Computed values

compound; case; functional; remark; result
aqueous cleavage of the Si-O bond of Si(CH3)(OH)2-OSiH3 (a cluster model of a low-k organosilicate) by water (helped by acetic acid); associative pathway, 3 additional explicit waters, etchant concentration 1 mol/L; ωB97M-V/C-PCM//B3LYP-D4; "this method missed its lab check; the change with temperature is unreliable"; log10 of the per-bond transition state theory rate in s⁻¹ at 80 °C in 1 M etchant -3.2
Sn–O bond cleavage in SnF3-OSn(OH)3 (a cluster model of SnO2) by F⁻ in aqueous solution; 3 additional explicit water molecules, 1 M etchant, pathway in which the metal first binds the incoming group; LC-ωPBE-D3(BJ)/SMD//B3LYP-D4; "this method missed its lab check; the change with temperature is unreliable; rough, as its top isn't a saddle; the metal has fewer neighbors than in many solids, so may react far more easily than its film; the metal may hold too few waters; ωB97M-V's barriers on metals are below measured ones; forms with a further bridge, which can be much lower, were left out"; log10 of the per-bond transition state theory rate in s⁻¹ at 80 °C in 1 M etchant 0.9
the aqueous cleavage of the Ge-Si bond of GeH2(SiH3)-SiH3 (a cluster model of SiGe) by water (helped by NH3); 3 further explicit waters, etchant at 1 mol/L, direct path with no adduct; r²SCAN-D4/SMD//B3LYP-D4; "this method missed its lab check; ωB97M-V's barriers for Ge and SiGe are far above those from measured etch rates"; log10 of the per-bond transition state theory rate in s⁻¹ at 25 °C in 1 M etchant -13.8
the aqueous cleavage of the Ti-O bond of TiF3-OSi(OH)3 (a cluster model of a silicate of Ti) by OH⁻; 3 further explicit waters, etchant at 1 mol/L, hydrolysis; ωB97M-V/C-PCM//B3LYP-D4; "this method missed its lab check; the change with temperature is unreliable; the metal has fewer neighbors than in many solids, so may react far more easily than its film; the metal may hold too few waters; ωB97M-V's barriers on metals are below measured ones; forms with a further bridge, which can be much lower, were left out"; log10 of the per-bond transition state theory rate in s⁻¹ at 80 °C in 1 M etchant 8.1
cleavage of the Si-C bond of SiF3-C2H5 by water in aqueous solution, with SiF3-C2H5 as a cluster model of a low-k film as made or after a plasma; 3 additional explicit water molecules, pure water, associative mechanism; PBE0-D3(BJ)/SMD//B3LYP-D4; "this method missed its lab check; the change with temperature is unreliable"; "base-10 logarithm of the per-bond Eyring rate (s⁻¹) in neat water at 80 °C -9.8; base-10 logarithm of the per-bond Eyring rate (s⁻¹) in neat water at 160 °C -7.1"
the aqueous cleavage of the W-O bond of WO2(OH)-OWO2OH (a cluster model of WO3) by H2O2 (keeping its O-O bond); 3 further explicit waters, etchant at 1 mol/L, a path on which the metal first binds the new group; r²SCAN-D4/SMD//B3LYP-D4; "this method missed its lab check; the change with temperature is unreliable; the metal has fewer neighbors than in many solids, so may react far more easily than its film; the metal may hold too few waters; ωB97M-V's barriers on metals are below measured ones; forms with a further bridge, which can be much lower, were left out"; log10 of the per-bond transition state theory rate in s⁻¹ at 80 °C in 1 M etchant 5.4
aqueous F⁻ etching of the Si-N bond in the SiF2-NH segment of the cyclic silicon nitride model cluster SiF2NH(SiH2NH); associative pathway, 3 additional explicit waters, etchant concentration 1 mol/L; ωB97M-V/C-PCM//B3LYP-D4; "this method missed its lab check; the change with temperature is unreliable; ωB97M-V's Si-N barriers are far below those from measured etch rates"; log10 of the per-bond transition state theory rate in s⁻¹ at 80 °C in 1 M etchant 6.4
hydrolytic cleavage of the germanium–silicon bond of the SiGe model compound Ge(SiH3)3-SiH3 facilitated by aqueous NH3; 3 additional explicit water molecules, 1 M etchant, direct pathway without adduct formation; PBE0-D3(BJ)/SMD//B3LYP-D4; "this method missed its lab check; the change with temperature is unreliable; ωB97M-V's barriers for Ge and SiGe are far above those from measured etch rates"; log10 of the per-bond transition state theory rate in s⁻¹ at 80 °C in 1 M etchant -14.4